Calculated properties

MoCl5 + AlH(CH3)2 → MoHCl4 + Al(CH3)2Cl (gas-phase ligand exchange) by ωB97X-D3(BJ) -> reaction entropy at 298 K and 1 bar 13.6 J/(mol K), zero-point contribution to the reaction enthalpy 5.0 kJ/mol
hydroxylated α-Al2O3 (0001) facet with bridge-bonded OH at a surface concentration of 15.3/nm², surface O atom (bonded to H and 2 Al, and to Zr of the adsorbate; 0.1 Å above the adsorbate-free surface's top heavy atom) beside the adsorbed product of the step O-H* + O-ZrCl3* → (O)2ZrCl2* + HCl (earlier: ZrCl4 binds at O-H and loses Cl as HCl), 0.73 nm⁻² coverage by r2SCAN+rVV10 (remark: the product may have lower forms) -> bond length O-H 0.97 Å, shortest bond length O-Al 1.86 Å, longest bond length O-Al 2.10 Å, bond length O-Zr (to the adsorbate) 2.42 Å
short-circuited Rh(110)/Hf0.5Zr0.5O2(001)/Rh(110) capacitor with a polar Pca2_1 film, 8 cation planes thick, ordered alloy, fcc Rh strained to fit the film, abrupt single-domain model, polarization counted from cubic fluorite, polarized from bottom to top, with one O moved from the film's outermost layer into the electrode at the top interface, one per 79 Å², neutral cell, planes counted from the interface that the polarization points away from by r2SCAN+rVV10 (remark: not checked against measurements) -> out-of-plane polar cation-anion offset in cation plane 2 0.28 Å, out-of-plane polar cation-anion offset in cation plane 3 0.29 Å, out-of-plane polar cation-anion offset in cation plane 4 0.29 Å, out-of-plane polar cation-anion offset in cation plane 5 0.29 Å, out-of-plane polar cation-anion offset in cation plane 6 0.29 Å, out-of-plane polar cation-anion offset in cation plane 7 0.31 Å
isolated TiO2(110) slab of 8 cation layers cleaved from bulk anatase (I41/amd), pristine surface by HSE06 on r2SCAN+rVV10 geometries (remark: not checked against measurements; the k-mesh can miss a band edge) -> ionisation energy (mean of both faces) 8.02 eV, electron affinity (mean of both faces) 3.93 eV, calculated band gap (counting any surface states) 4.09 eV
wurtzite CdS in P6_3mc, no. 186, Si_Cd by DD-RSH-CAM -> transition level above valence band (+2/0) 2.67 eV, transition level below conduction band (+2/0) 0.14 eV
rutile-phase TiO2 containing 4 Sc and 4 Sb in place of Ti atoms per 8 formula units, lowest arrangement found, stress-free, space group Cmmm, the ideal rutile cell's axes a ≤ b, single domain at 0 K and fixed strain by PBEsol (remark: the same calculation in r2SCAN+rVV10 missed its lab check; undoped rutile TiO2 comes out much too soft) -> mean static permittivity 15.0, static permittivity along a 14.7, static permittivity along b 14.7, static permittivity along c 15.7
Au2TiAl in Fm-3m, r2SCAN structure by HSE06 + Boltzmann transport with a constant mean free path (remark: not checked against measurements; the lattice has imaginary phonons at 295 K in one or more functionals) -> transverse orbital magnetoresistance Δρ/ρ (averaged over three axes, with field times mean free path at 100 T nm) 0.40 %, transverse orbital magnetoresistance Δρ/ρ (averaged over three axes, with field times mean free path at 1000 T nm) 6.6 %, longitudinal orbital magnetoresistance Δρ/ρ (averaged over three axes, with field times mean free path at 100 T nm) 0.36 %, longitudinal orbital magnetoresistance Δρ/ρ (averaged over three axes, with field times mean free path at 1000 T nm) 6.3 %
quartz (SiO2) in P3_221, no. 154, C_Si-Al_Si complex, charge +1, spin 1, about C1 symmetry, nucleus: O with 1 Si at 1.61 Å and 1 Al at 1.69 Å, 3.37 Å from the atom with the most spin by r2SCAN on HSE06 geometries -> quadrupole coupling eQVzz/h of ¹⁷O -2.94 MHz, net spin on the atom (in its Voronoi cell) 0.130 electrons
amorphous HfO2 with 6.7 OH per nm², C atom (bonded to 3 H and Al; C-Al 1.96 Å) of intact adsorbed AlMe3, coverage 0.84 per nm² by r2SCAN on r2SCAN+rVV10 geometries (remark: one small patch, and a learned potential made the glass; a bond of the surface opens) -> Bader charge of C (ground state) -0.70 e, Bader charge of C (with the core hole, counting its charge) -1.34 e, adsorbate's gain of Bader electrons with the core hole (which overstates the charge transfer) 0.08
an isolated pair of neutral Kr and Sb atoms, lowest electronic state found, relative to the separate atoms by scalar-relativistic ωB97M-V (remark: not checked against measurements) -> interaction energy (1.3 Å apart) 72.89 eV, interaction energy (1.4 Å apart) 50.87 eV, interaction energy (1.5 Å apart) 35.53 eV, interaction energy (1.6 Å apart) 24.84 eV, interaction energy (1.8 Å apart) 12.27 eV, interaction energy (2 Å apart) 6.258 eV
bare (111)-oriented copper surface, ordered monolayer of the thiol C6H6S (R-SH → RS* + ½ H2, R = phenyl), 5.21 × 10¹⁴ molecules/cm², 2 per cell by optB88-vdW on rev-vdW-DF2 geometries (remark: this kind of calculation missed its lab check; without the metal adatoms that real thiolates bind; such changes were mostly too negative; noisy by about 0.05 eV) -> change in work function on coating -1.51 eV
amorphous HfO2 and amorphous SiO2 between TiN(001) electrodes with 1.7 more O per nm², O atom (bonded to 3 Hf at 2.06 to 2.15 Å; 3.6 Å from the defect's centre; 4.5 Å into the amorphous HfO2 from the electrode's outer plane) at Ti on Hf's site (2.1 Å into the amorphous HfO2 from the electrode's outer plane) in a stack by PBEsol ΔSCF on r2SCAN geometries (remark: atoms' shifts narrowly missed their lab check; one small model of the interface; includes a wider rearrangement of the stack; the shift's zero is unsure by a few tenths of an eV) -> core-level O 1s binding-energy shift (relative to the mean line 3 to 5.5 Å from the metal in the amorphous HfO2 without the defect) -0.17 eV, initial-state part of the O 1s shift (relative to the mean line 3 to 5.5 Å from the metal in the amorphous HfO2 without the defect) -0.15 eV, final-state (screening) part of the O 1s shift (relative to the mean line 3 to 5.5 Å from the metal in the amorphous HfO2 without the defect) -0.02 eV
BiAlO3 (perovskite), R3c, cell relaxed at zero pressure, pseudocubic frame with a ≤ b ≤ c by r2SCAN+rVV10 -> lattice constant a 3.800 Å, lattice constant b 3.800 Å, lattice constant c 3.800 Å, volume per formula unit 54.87 Å³
RuAl in Pm-3m, Ti on Al's site, rich limits set by the pure elements or spontaneous vacancies, ignoring other compounds by r2SCAN (remark: not checked against measurements) -> solution energy (Ru-rich, Ti from bulk Ti) -2.08 eV, solution energy (Al-rich, Ti from bulk Ti) -0.66 eV
wurtzite AlN, As_N, charge +3, spin 1/2, about C1 symmetry, nucleus: Al with 4 N at 1.87 to 1.97 Å, 3.13 Å from the atom with the most spin by DD-PBE0 on HSE06 geometries -> quadrupole coupling eQVzz/h of ²⁷Al 8.46 MHz, net spin on the atom (in its Voronoi cell) 0.004 electrons
gallium zinc oxide (amorphous, 2 Ga per 1 Zn), O atom (bonded to 2 Ga and 1 Zn at 1.83 to 2.16 Å), undefected host, quenched structure no. 1 by r2SCAN (remark: such values missed their lab check; a learned potential made the glass) -> quadrupole coupling C_Q of ¹⁷O 3.75 MHz, field-gradient asymmetry η 0.75